Computed values

We ran PBEsol on the band of the antisymmetric C-H stretch of CH3 bonded to Si (6 modes per cell) at the reacting site before the step O-SiMe3* + SiH2(NEt2)2 → O-SiH2(NEt2)* + SiMe3(NEt2) (earlier: SiMe3(NMe2) binds at O-H and loses NMe2 as HNMe2) on α-cristobalite SiO2(101) with 4.9 single silanols per nm² (1.6 nm² cell) (remark: such values missed their lab check in r2SCAN+rVV10) and found that its intensity-weighted average harmonic wavenumber is 3036 cm-1.

When substitutional Ta on the Hf site complexed with a H interstitial in m-hafnium(IV) oxide (in its lowest form at each charge) is calculated with r2SCAN (remark: the pair may not be bound; not checked against measurements), the charge-state +2 relaxation volume, Fermi level pinned to the valence band edge is -3.7 Å³, the ΔV_rel (q = +2, EF = EC) is -2.0 Å³, the biaxial strain coefficient of the formation energy ((001) plane, tensile strain positive) in charge state +2, Fermi energy at the valence-band maximum is 47 meV/% and the dE^f/dε under [100] uniaxial tension, charge state +2, EF = EV is 82 meV/%.